With r²SCAN+rVV10, we obtain for RbTl3(TeO3)2 (space group C2, no. 5) a largest Brillouin figure n⁷p²/ρv of 883.9 10⁻⁹ m² s/kg, a change of the mean refractive index with pressure of 58.27 10⁻³ per GPa, a largest stress-optic coefficient of 32.3 per TPa and a largest acousto-optic figure of merit for longitudinal sound of 147.77 10⁻¹⁵ s³/kg. With r²SCAN+rVV10, we obtain for LiGaH4 (space group Cmcm) a largest Brillouin figure n⁷p²/ρv of 424.5 10⁻⁹ m² s/kg, a change of the mean refractive index with pressure of 33.68 10⁻³ per GPa, a largest stress-optic coefficient of 4.41 per TPa and a largest acousto-optic figure of merit for longitudinal sound of 18.5 10⁻¹⁵ s³/kg. Calculations on ordered BeTe0.6Se0.4 (space group I-4m2, no. 119) with r²SCAN+rVV10 yield a largest Brillouin figure n⁷p²/ρv of 209.2 10⁻⁹ m² s/kg, a change of the mean refractive index with pressure of 4.94 10⁻³ per GPa, a largest stress-optic coefficient of 14.8 per TPa and a largest acousto-optic figure of merit for longitudinal sound of 3.56 10⁻¹⁵ s³/kg. With r²SCAN+rVV10, we obtain for PbBi6O4(PO4)4 (space group P-1) a largest Brillouin figure n⁷p²/ρv of 165.2 10⁻⁹ m² s/kg, a change of the mean refractive index with pressure of 6.63 10⁻³ per GPa, a largest stress-optic coefficient of 10.4 per TPa and a largest acousto-optic figure of merit for longitudinal sound of 5.15 10⁻¹⁵ s³/kg. Calculations on ZrPtSn (space group F-43m) with r²SCAN+rVV10 yield a largest Brillouin figure n⁷p²/ρv of 186 10⁻⁹ m² s/kg, a change of the mean refractive index with pressure of -9.24 10⁻³ per GPa, a largest stress-optic coefficient of 25.29 per TPa and a largest acousto-optic figure of merit for longitudinal sound of 50.64 10⁻¹⁵ s³/kg. With r²SCAN+rVV10, we obtain for Na2LiSbSe3 (space group P212121) a largest Brillouin figure n⁷p²/ρv of 1065 10⁻⁹ m² s/kg, a change of the mean refractive index with pressure of 48.04 10⁻³ per GPa, a largest stress-optic coefficient of 50.23 per TPa and a largest acousto-optic figure of merit for longitudinal sound of 142.03 10⁻¹⁵ s³/kg. Calculations on BaCuSF (space group P4/nmm) with r²SCAN+rVV10 yield a largest Brillouin figure n⁷p²/ρv of 169.3 10⁻⁹ m² s/kg, a change of the mean refractive index with pressure of 5.38 10⁻³ per GPa, a largest stress-optic coefficient of 13.7 per TPa and a largest acousto-optic figure of merit for longitudinal sound of 3.37 10⁻¹⁵ s³/kg. With r²SCAN+rVV10, we obtain for silver tetrafluoroaurate (space group I4/mcm, no. 140) a largest Brillouin figure n⁷p²/ρv of 4502.6 10⁻⁹ m² s/kg, a change of the mean refractive index with pressure of 41.01 10⁻³ per GPa, a largest stress-optic coefficient of 58 per TPa and a largest acousto-optic figure of merit for longitudinal sound of 205.69 10⁻¹⁵ s³/kg. Calculations on antiperovskite Sr3PN (space group Pm-3m, no. 221) with r²SCAN+rVV10 yield a largest Brillouin figure n⁷p²/ρv of 143.1 10⁻⁹ m² s/kg, a change of the mean refractive index with pressure of -1.96 10⁻³ per GPa, a largest stress-optic coefficient of 24.89 per TPa and a largest acousto-optic figure of merit for longitudinal sound of 12.9 10⁻¹⁵ s³/kg. Calculations on ordered K0.5Na0.5SbS2 (space group P-1, no. 2) with r²SCAN+rVV10 yield a largest Brillouin figure n⁷p²/ρv of 6461.6 10⁻⁹ m² s/kg, a change of the mean refractive index with pressure of 77.40 10⁻³ per GPa, a largest stress-optic coefficient of 97.9 per TPa and a largest acousto-optic figure of merit for longitudinal sound of 339.54 10⁻¹⁵ s³/kg. With r²SCAN+rVV10, we obtain for ordered K0.6Na0.4I (space group Immm, no. 71) a largest Brillouin figure n⁷p²/ρv of 173.6 10⁻⁹ m² s/kg, a change of the mean refractive index with pressure of 28.92 10⁻³ per GPa, a largest stress-optic coefficient of 3.44 per TPa and a largest acousto-optic figure of merit for longitudinal sound of 15.7 10⁻¹⁵ s³/kg. With r²SCAN+rVV10, we obtain for Sr8H8I5Br3 (space group P4mm, no. 99) a largest Brillouin figure n⁷p²/ρv of 373.9 10⁻⁹ m² s/kg, a change of the mean refractive index with pressure of 29.59 10⁻³ per GPa, a largest stress-optic coefficient of 11.78 per TPa and a largest acousto-optic figure of merit for longitudinal sound of 56.7 10⁻¹⁵ s³/kg. With r²SCAN+rVV10, we obtain for RbTl2BSe3 (space group P2_1/m, no. 11) a largest Brillouin figure n⁷p²/ρv of 5054.2 10⁻⁹ m² s/kg, a change of the mean refractive index with pressure of 90.31 10⁻³ per GPa and a largest acousto-optic figure of merit for longitudinal sound of 369.9 10⁻¹⁵ s³/kg. Calculations on Na2HgO2 (space group I4/mmm, no. 139) with r²SCAN+rVV10 yield a largest Brillouin figure n⁷p²/ρv of 264 10⁻⁹ m² s/kg, a change of the mean refractive index with pressure of 10.38 10⁻³ per GPa, a largest stress-optic coefficient of 12.44 per TPa and a largest acousto-optic figure of merit for longitudinal sound of 14.43 10⁻¹⁵ s³/kg. Calculations on RbNa2Nb3O9 (space group Amm2, no. 38) with r²SCAN+rVV10 yield a largest Brillouin figure n⁷p²/ρv of 1314.2 10⁻⁹ m² s/kg, a change of the mean refractive index with pressure of 9.44 10⁻³ per GPa and a largest acousto-optic figure of merit for longitudinal sound of 23.76 10⁻¹⁵ s³/kg.